{"formula": "Sr2AuSb", "sg": "Fm-3m, No. 225", "xc": "r2SCAN+rVV10", "computed smallest direct gap [eV]": 1.03}
{"formula": "Ni3B", "sg": "Pnma", "case": "(110) surface, no spin", "xc": "DFT (PBEsol)", "vacuum work function [eV]": 5.28}
{"formula": "Sr2AgScO4", "sg": "P4/mmm, No. 123", "xc": "DFT-LDA", "magnetic moment [μB/atom]": 0.00}
{"formula": "MgTi11O20", "sg": "Cm, No. 8", "xc": "r2SCAN+U", "magnetic moment [μB/atom]": 0.00}
{"formula": "Ba2Ca2Bi2S", "sg": "I4/mmm, No. 139", "xc": "r2SCAN+rVV10", "computed electronic band gap [eV]": 0.79}
{"formula": "Hf2CN", "sg": "R-3m, No. 166", "case": "(10-14) slab", "xc": "RPBE", "Ead of O using RPBE [eV]": 0.17}
{"formula": "chalcopyrite MgSiSb2", "xc": "the study of doping limits (r2SCAN, against HSE06's band edges)", "n-type doping limit below the CBM [eV]": 0.45, "p-type doping limit relative to the valence band maximum [eV]": 0.16}
{"formula": "aragonite-type strontium carbonate", "case": "(2 0 1) slab", "xc": "r2SCAN meta-GGA", "surface energy [J m-2]": 0.59}
{"formula": "Zr4Zn2O", "sg": "C2/m, No. 12", "xc": "r2SCAN meta-GGA", "formation energy per atom [eV/atom]": -1.02}
{"formula": "Hf2MnAl3", "sg": "R-3m, No. 166", "xc": "r2SCAN, from the Fermi surface", "mean intraband plasma frequency [eV]": 2.24}
{"formula": "Hf2CuN", "sg": "Cmcm", "xc": "DFT (PBEsol)", "average volume per atom [Å^3/atom]": 14.1}
{"formula": "BaPb(BO3)2", "sg": "R-3, No. 148", "case": "(10-14) slab", "xc": "the study of adsorption in HSE06 (starting from r2SCAN's structures)", "OH adsorption energy (HSE06) [eV]": 1.78}
{"formula": "Sr5Ga2As6", "sg": "Pbam, No. 55", "case": "(1 1 0) slab", "xc": "r2SCAN meta-GGA", "remark": "may be polar", "surface energy [J m-2]": 0.67}
{"formula": "Fe3Ir8", "sg": "C2/m, No. 12", "case": "(1 1 3) slab", "xc": "r2SCAN meta-GGA", "vacuum work function [eV]": 5.22}
{"formula": "TiFeCo4Si2", "sg": "P4/mmm", "xc": "r2SCAN meta-GGA", "modulus of rigidity (G) [GPa]": 122, "E [GPa]": 310}
{"formula": "Na2SiAs2", "sg": "Ibam, No. 72", "xc": "HSE06 hybrid DFT", "computed electronic band gap [eV]": 1.28}